Computed values

Calculations on an In atom (bonded to 5 O at 2.03 to 2.21 Å) in amorphous indium gallium zinc oxide with an atomic ratio of In:Ga:Zn = 5:1:6 (defect-free, quenched sample 4) with r²SCAN with semicore states (remark: such values missed their lab check, which had only other elements; a learned potential made the glass) yield a quadrupole coupling C_Q of ¹¹⁵In of 422 MHz.

With LAK on r²SCAN geometries, we obtain for an In atom (bonded to 5 O; 2.14 Å from the defect) at an O vacancy (charge +2; the missing O was bonded to 4 In; nearest metals In at 2.1 Å, In at 2.2 Å, In at 2.3 Å, In at 2.7 Å and In at 3.5 Å) in amorphous In2O3 (remark: such values missed their lab check, which had only other elements; a learned potential made the glass; the structure isn't a minimum in HSE06; includes a lasting rearrangement of the glass) a quadrupole coupling C_Q of ¹¹⁵In of -173 MHz.

With LAK on r²SCAN geometries, we obtain for an In atom (bonded to 5 O; 3.70 Å from the defect) at interstitial H (charge -1; as a hydroxyl; nearest metals Ga at 2.5 Å, In at 2.6 Å, In at 2.7 Å, Ga at 2.8 Å and In at 3.1 Å) in amorphous indium gallium zinc oxide with an atomic ratio of In:Ga:Zn = 4:1:1 (remark: such values missed their lab check, which had only other elements; a learned potential made the glass; metals trap two of the electrons, and in HSE06 such forms are almost never as stable as charge +1; includes a lasting rearrangement of the glass) a quadrupole coupling C_Q of ¹¹⁵In of 359 MHz.

Calculations on an In atom (bonded to 6 O; 3.96 Å from the defect) at interstitial H (charge -1; as H on metal; nearest metals In at 1.9 Å, In at 2.0 Å, Ga at 3.2 Å, Ga at 3.3 Å and In at 3.3 Å) in amorphous indium gallium zinc oxide with an atomic ratio of In:Ga:Zn = 2:1:1 with LAK on r²SCAN geometries (remark: such values missed their lab check, which had only other elements; a learned potential made the glass; usually not the lowest form at this charge) yield a quadrupole coupling C_Q of ¹¹⁵In of -191 MHz.

Calculations on an In atom (bonded to 5 O; to 6 O without the defect; 2.41 Å from the defect) at an O vacancy holding one H (charge +1; as H on metal; the missing O was bonded to 1 In and 3 Zn; nearest metals Zn at 1.9 Å, Zn at 1.9 Å, Zn at 2.3 Å, In at 2.4 Å and Ga at 3.6 Å) in non-crystalline InGaZnO₄ formed by cooling at 270 kelvin per picosecond with r2SCAN (remark: such values missed their lab check, which had only other elements; a learned potential made the glass) yield a quadrupole coupling C_Q of ¹¹⁵In of 296 MHz and a field-gradient asymmetry η of 0.32.

With HSE06 on r²SCAN geometries, we obtain for an In atom (bonded to 7 O at 2.11 to 2.60 Å) in amorphous In-Ga oxide (In:Ga = 3:1) (defect-free, quenched sample 1) (remark: such values missed their lab check, which had only other elements; a learned potential made the glass) a quadrupole coupling C_Q of ¹¹⁵In of -167 MHz.

Calculations on an In atom (bonded to 5 O; 3.03 Å from the defect) at interstitial H (charge +1; as a hydroxyl; nearest metals In at 2.6 Å, In at 2.7 Å, In at 2.8 Å, Ga at 2.8 Å and In at 3.0 Å) in amorphous indium gallium zinc oxide with an atomic ratio of In:Ga:Zn = 3:1:1 with LAK on r²SCAN geometries (remark: such values missed their lab check, which had only other elements; a learned potential made the glass) yield a quadrupole coupling C_Q of ¹¹⁵In of -186 MHz.

With r²SCAN with semicore states, we obtain for an In atom (bonded to 6 O at 2.13 to 2.28 Å) in amorphous indium gallium zinc oxide with an atomic ratio of In:Ga:Zn = 10:1:1 (defect-free, quenched sample 3) (remark: such values missed their lab check, which had only other elements; a learned potential made the glass) a quadrupole coupling C_Q of ¹¹⁵In of 97 MHz.

With r2SCAN, we obtain for an In atom (bonded to 6 O; 3.85 Å from the defect) at an O vacancy holding two H (charge 0; as two H on metals; the missing O was bonded to 1 In and 2 Ga; nearest metals Ga at 1.9 Å, Ga at 2.0 Å, In at 2.2 Å, In at 3.2 Å and Ga at 3.2 Å) in In-Ga-O in the amorphous phase (In:Ga at. ratio 1:1) (remark: such values missed their lab check, which had only other elements; a learned potential made the glass) a quadrupole coupling C_Q of ¹¹⁵In of 126 MHz and a field-gradient asymmetry η of 0.76.

With LAK on r²SCAN geometries, we obtain for an In atom (bonded to 5 O; 3.06 Å from the defect) at interstitial H (charge +1; as a hydroxyl; nearest metals In at 2.6 Å, Zn at 2.6 Å, In at 2.7 Å, In at 3.1 Å and In at 3.2 Å) in In-Zn-O in the amorphous phase (In:Zn at. ratio 2:1) (remark: such values missed their lab check, which had only other elements; a learned potential made the glass; includes a lasting rearrangement of the glass) a quadrupole coupling C_Q of ¹¹⁵In of 260 MHz.

Calculations on an In atom (bonded to 5 O; 3.99 Å from the defect) (the lower in coupling of 2 such) at an O vacancy (charge +2; the missing O was bonded to 2 In, 1 Ga and 1 Zn; nearest metals Ga at 2.1 Å, In at 2.3 Å, Zn at 2.5 Å, In at 2.7 Å and Ga at 3.6 Å) in amorphous In-Ga-Zn oxide (In:Ga:Zn = 1:3:2) with r2SCAN (remark: such values missed their lab check, which had only other elements; a learned potential made the glass; includes a lasting rearrangement of the glass) yield a quadrupole coupling C_Q of ¹¹⁵In of -285 MHz and a field-gradient asymmetry η of 0.09.

Calculations on an In atom (bonded to 6 O; 3.99 Å from the defect) at an O vacancy (charge +2; the missing O was bonded to 1 In, 1 Ga and 1 Zn; nearest metals Zn at 2.2 Å, In at 2.2 Å, Ga at 2.3 Å, Zn at 3.3 Å and In at 3.4 Å) in amorphous indium gallium zinc oxide with an atomic ratio of In:Ga:Zn = 4:2:3 with r2SCAN (remark: such values missed their lab check, which had only other elements; a learned potential made the glass) yield a quadrupole coupling C_Q of ¹¹⁵In of -104 MHz and a field-gradient asymmetry η of 0.72.

With r2SCAN, we obtain for an In atom (bonded to 5 O at 2.05 to 2.46 Å) in amorphous indium gallium zinc oxide with an atomic ratio of In:Ga:Zn = 1:4:1 (defect-free, quenched sample 1) (remark: such values missed their lab check, which had only other elements; a learned potential made the glass) a quadrupole coupling C_Q of ¹¹⁵In of 197 MHz and a field-gradient asymmetry η of 0.56.

Calculations on an In atom (bonded to 6 O; 2.58 Å from the defect) at interstitial H (charge +1; as a hydroxyl; nearest metals Zn at 2.2 Å, Zn at 2.5 Å, In at 2.6 Å, In at 2.8 Å and In at 2.8 Å) in amorphous In-Ga-Zn oxide (In:Ga:Zn = 1:1:2) with LAK on r²SCAN geometries (remark: such values missed their lab check, which had only other elements; a learned potential made the glass; the sign means little, as η is near 1) yield a quadrupole coupling C_Q of ¹¹⁵In of -133 MHz.

With HSE06 on r²SCAN geometries, we obtain for an In atom (bonded to 5 O; 2.94 Å from the defect) at interstitial H (charge -1; as a hydroxyl; nearest metals Zn at 2.4 Å, Zn at 2.4 Å, In at 2.6 Å, In at 2.7 Å and In at 2.9 Å) in amorphous indium gallium zinc oxide with an atomic ratio of In:Ga:Zn = 3:1:2 (remark: such values missed their lab check, which had only other elements; a learned potential made the glass; the structure isn't a minimum in HSE06; it may ionize in a larger cell; metals trap two of the electrons, and in HSE06 such forms are almost never as stable as charge +1; includes a lasting rearrangement of the glass) a quadrupole coupling C_Q of ¹¹⁵In of -104 MHz.

Calculations on an In atom (bonded to 5 O at 2.09 to 2.28 Å) in amorphous In-Zn oxide (In:Zn = 1:1) (defect-free, quenched sample 2) with LAK on r²SCAN geometries (remark: such values missed their lab check, which had only other elements; a learned potential made the glass) yield a quadrupole coupling C_Q of ¹¹⁵In of 241 MHz.